Crystal	System	Functional	Remark	Result
oxygen vacancy near the a-SiO₂/a-InGaZnO₄ interface	at a depth of 5.6 Å in amorphous SiO₂ from interface 2, 2-fold coordinated by Si	HISS	one site in one model; not converged with the cell's size; the same calculation in HSE06 missed its lab check	defect level (+2/0) above E_V of a-InGaZnO₄ 2.97 eV
single oxygen vacancy flanked by 2 N that substitute for 2 O, near the interface of amorphous Al₂O₃ on amorphous InGaZnO₄	depth in a-Al₂O₃ = 5.1 Å, relative to interface 1	r²SCAN	one site in one model; a metastable level in HSE06; the glass itself may hold the carrier; the defect moves or rebonds away from this site; includes a wider rearrangement of the stack; the same calculation in HSE06 missed its lab check	defect level (+2/+1) above E_V of a-InGaZnO₄ 1.31 eV; defect level (+1/0) above E_V of a-InGaZnO₄ 1.19 eV